First-principles data

We ran r2SCAN on the (10-11) surface of Au6AgSn8 (R-3) (13.1 Å film) and found that its average distance from each atom to its closest neighbor is 2.763 angstrom, its film thickness (nucleus to nucleus) is 11.81 angstrom and its smallest interatomic separation is 2.684 angstrom.
When Au<sub>3</sub>Mg<sub>2</sub>SnSr<sub>3</sub>(110) surface (Amm2) (8.2 Å film) is calculated with r2SCAN, the average distance from each atom to its closest neighbor is 2.871 angstrom, the film thickness (nucleus to nucleus) is 7.632 angstrom and the smallest interatomic separation is 2.668 angstrom.
When GaNiV(11-20) surface (P-6m2) (6.1 Å film) is calculated with r2SCAN, the average distance from each atom to its closest neighbor is 2.429 angstrom, the film thickness (nucleus to nucleus) is 4.474 angstrom and the smallest interatomic separation is 2.286 angstrom.
When Hf<sub>3</sub>PdRu<sub>2</sub>(101) surface (P4/mmm) (12.1 Å film) is calculated with r2SCAN, the average distance from each atom to its closest neighbor is 2.700 angstrom, the film thickness (nucleus to nucleus) is 10.77 angstrom and the smallest interatomic separation is 2.564 angstrom.
When a free-standing 2D crystal of Ge<sub>2</sub>Se<sub>10</sub>Sn<sub>3</sub> (C2/m) (2 layers) is calculated with r2SCAN+D3(BJ), the average distance from each atom to its closest neighbor is 2.617 angstrom, the vertical height h between the lowest and highest atoms is 9.457 angstrom and the average spacing between adjacent layers is 6.194 angstrom.
We ran r2SCAN on Fe<sub>2</sub>Nb<sub>2</sub>O<sub>7</sub>(110) surface (C2/m) (10.0 Å film) and found that its average distance from each atom to its closest neighbor is 1.900 angstrom, its film thickness (nucleus to nucleus) is 9.227 angstrom and its smallest interatomic separation is 1.853 angstrom.
When FeTi<sub>2</sub>V(110) surface (P4/mmm) (8.3 Å film) is calculated with PBEsol, the average distance from each atom to its closest neighbor is 2.470 angstrom, the film thickness (nucleus to nucleus) is 6.284 angstrom and the smallest interatomic separation is 2.401 angstrom.
We ran PBEsol on the (110) surface of Y2RuNi (P4/mmm) (7.1 Å film) and found that its average distance from each atom to its closest neighbor is 2.815 angstrom, its film thickness (nucleus to nucleus) is 4.845 angstrom and its smallest interatomic separation is 2.737 angstrom.